DFT results

HF on clean amorphous HfO₂, molecular adsorption, coverage 0.84 nm⁻² by r2SCAN+rVV10 (remark: one small patch, and a learned potential made the glass; at best metastable, as a reacted form is lower in r2SCAN+rVV10) → shortest adsorbate–surface F–Hf distance 2.45 angstrom, shortest donor-H-to-acceptor distance in F-H···O hydrogen bonds from the adsorbate 1.45 angstrom, maximum adsorption-induced F–H bond length change 0.097 angstrom